DFT results

compound  system  theory  remark  initial-state O 1s binding-energy shift (relative to its element's mean in the defect-free film) [eV]  initial-state O 1s binding-energy shift (relative to the same atom without the defect) [eV]
amorphous indium-zinc oxide (1:3 In:Zn)  O atom (bonded to 2 In and 2 Zn; 3.64 Å from the defect) at interstitial H (charge -1; as H on metal; nearest metals Zn at 1.7 Å, Zn at 1.8 Å, Zn at 2.5 Å, Zn at 2.6 Å and Zn at 3.0 Å)  r2SCAN meta-GGA  not checked against measurements; a learned potential made the glass; usually not the lowest form at this charge; includes a lasting rearrangement of the glass; without the cell's charged background, about 0.2 eV higher per unit of positive charge; with the core hole its sign may differ  -0.19  -0.24
amorphous InGaZnO4 (cooled at 270 K/ps)  O atom (bonded to 1 In and 2 Ga; 3.00 Å from the defect) at an O vacancy holding two H (charge +2; as one H on metal and a hydroxyl; the missing O was bonded to 2 In, 1 Ga and 1 Zn; nearest metals Ga at 1.7 Å, Zn at 2.2 Å, In at 2.3 Å, In at 2.3 Å and In at 3.7 Å)  r2SCAN meta-GGA  not checked against measurements; a learned potential made the glass; without the cell's charged background, about 0.2 eV higher per unit of positive charge; with the core hole its sign may differ  0.71  0.30